Calculations on Pd5Ni(101) (space group #123) (slab thickness = 10.6 Å) with DFT (LDA) (remark: doubtful: it includes the strain energy of another functional's geometry) yield a surface energy of 2.22 J/m2.

With DFT-PBEsol, we obtain for the (11-20) surface of La2AuZnSi2 (space group P-6m2) (10.6 Å film) a density of states within about 0.2 eV of the Fermi level of 0.734 states/eV per atom.

Calculations on I substituting for Se in TaMo3S6Se2 (space group P-6m2) (1 in 8) with optB88-vdW (remark: doubtful: it includes the strain energy of another functional's geometry) yield a substitution energy of 0.35 eV.

Calculations on Ba8Ca(100) (space group #139) (slab thickness = 19.1 Å) with DFT (r2SCAN) yield a surface energy of 0.40 J/m2.

Calculations on a sheet of CoTeS (space group P3m1) (2 layers) with rMS-RPBEl yield a density of states within about 0.2 eV of the Fermi level of 0.445 states/eV per atom.

With DFT (r2SCAN), we obtain for Hf2ZrRhAu2Al3 (space group Amm2) a lattice constant a of 4.104 Å, a lattice constant b of 11.67 Å, a lattice constant c of 6.695 Å, a density of 10.63 g/cm³, a mean distance to the nearest neighbour of 2.651 Å and a shortest distance between two atoms of 2.590 Å.

With r2SCAN+rVV10, we obtain for neutral V_In in ordered In0.5Ga0.5P0.25As0.75 (space group #42) (32-atom supercell) a calculated widest gap near the Fermi level of 0.501 eV and a calculated gap between filled and empty levels of 0.000 eV.

With hybrid DFT (HSE06), we obtain for a (110)-oriented surface of GdCrO4 (gadolinium chromate(V)) (space group #141) (slab thickness = 10.1 Å) (remark: doubtful) an electron affinity of 6.03 eV.

With DFT-PBEsol, we obtain for Pb_Nb (6-fold site) in Nb3Si2 (space group #127) (1 out of 18) a substitution energy of 4.40 eV.

Calculations on the (11-20) surface of Hf4AuSnN2 (space group P-6m2) (6.5 Å film) with hybrid DFT (HSE06) yield a calculated band gap of 0.00 eV.

With DFT (r2SCAN), we obtain for InGa2PSb2(010) (space group #8) (slab thickness = 8.5 Å) a calculated smallest direct gap of 1.173 eV.

With BEEF-vdW, we obtain for LuAu4(110) (space group #87) (slab thickness = 14.1 Å) (remark: doubtful: it includes the strain energy of another functional's geometry) a surface energy of 0.94 J/m2.

With PET-OMAD-S (machine-learned potential), we obtain for TaNbW2 (space group P4/mmm) an elastic constant C44 of 59.92 GPa, a Poisson's ratio (Hill average) of 0.376, a longitudinal speed of sound in a polycrystal of 4.355 km/s, a transverse speed of sound in a polycrystal of 1.941 km/s and an elastic Debye temperature of 256.0 K.

With hybrid DFT (HSE06), we obtain for Fe2PdAl2B2(100) (space group #65) (slab thickness = 4.3 Å) (remark: doubtful: it includes the strain energy of another functional's geometry) a surface energy of 2.43 J/m2.

With DFT-PBEsol, we obtain for neutral V_Mn in Hf2Mn3Ge (space group #166) (24-atom supercell) a mean outward shift of the defect site's first shell of neighbours of -0.045 Å and a largest shift of a host atom of 0.075 Å.

Calculations on ordered Sc0.4In0.2Al0.4N(010) (space group #44) (slab thickness = 6.6 Å) with hybrid DFT (HSE06) yield a calculated band gap of 2.70 eV.

With MACE-MPA-0 (machine-learned potential), we obtain for Ca3Ag2Ge4 (space group C2/m) a shear modulus (Hill average) of 22.15 GPa, a Young's modulus (Hill average) of 58.12 GPa, a Poisson's ratio (Hill average) of 0.312, a longitudinal speed of sound in a polycrystal of 4.002 km/s, a transverse speed of sound in a polycrystal of 2.092 km/s and an elastic Debye temperature of 245.6 K.

Calculations on neutral V_O (site 1 of 4) in MgO8Cl2 (space group #14) (44-site supercell, all Δμ = 0 relative to the elemental phases) with DFT (r2SCAN) yield a defect formation energy of 0.78 eV.

With DFT-PBEsol, we obtain for Ba5CaO6 (space group #12) a volume of 19.4 Å³/atom.

With DFT-PBEsol, we obtain for Ga4Al2N3AsP2 (space group #146) an energy of formation of -0.39 eV/atom.

Calculations on RhCoPt2 (space group #166) with DFT-PBEsol yield a density of states within about 0.2 eV of the Fermi level of 1.406 states/eV per atom, a mean Fermi velocity of 3.402 10⁵ m/s, a spin polarisation near the Fermi level of -7.75 % and a largest spin moment on one atom of 1.890 μB.

Calculations on Au_Cu in L21 HfCu2Al (1 out of 16) with r2SCAN+SOC yield a density of states within about 0.4 eV of the Fermi level of 0.280 states/eV per atom.

With DFT-PBEsol, we obtain for Mn_Fe in Fe2CoPt3Ni2 (space group #47) (1 out of 8) a substitution energy of -0.19 eV.

Calculations on YScIn2N4(100) (space group #119) (slab thickness = 9.4 Å) with N12-SX yield an electron affinity of 2.28 eV.

With optPBE-vdW, we obtain for La3Pd2NiSn3(10-10) (space group #189) (slab thickness = 13.1 Å) a work function of 3.02 eV.

Calculations on WRh3 (space group #139) with SOGGA (remark: doubtful: it includes the strain energy of another functional's geometry) yield an energy of formation of -0.25 eV/atom.

With HISS, we obtain for neutral V_B in Cr2CoB2 (space group #127) (40-atom supercell) (remark: doubtful: the cells may be in different spin or electronic states, so their differences needn't come from the stated change) a density of states within about 0.4 eV of the Fermi level of 0.142 states/eV per atom, a spin polarisation near the Fermi level of -8.81 %, a net spin moment of the cell of 44.38 μB and a largest spin moment on one atom of 2.509 μB.

With PET-OMat-S (machine-learned potential), we obtain for HoFe3BC (space group #194) a bulk modulus of 219 GPa.

Calculations on Hf3TiMo2C4N2 (space group C2) with MACE-MPA-0 (machine-learned potential) yield an energy of formation of -0.94 eV/atom.

Calculations on Mg5Pt6In (space group #71) with DFT (LDA) (remark: doubtful: it includes the strain energy of another functional's geometry) yield an energy of formation of -0.79 eV/atom.

Calculations on Sb_Sn in In7Sn2 (space group #162) (1 out of 6) with PET-MAD-S 1.6 (machine-learned potential) yield a substitution energy of 0.10 eV.

Calculations on Ru_Rh in B2 MnRh (1 out of 16) with SOGGA yield a density of states within about 0.4 eV of the Fermi level of 0.785 states/eV per atom, a spin polarisation near the Fermi level of 72.33 %, a net spin moment of the cell of 63.59 μB and a largest spin moment on one atom of 3.389 μB.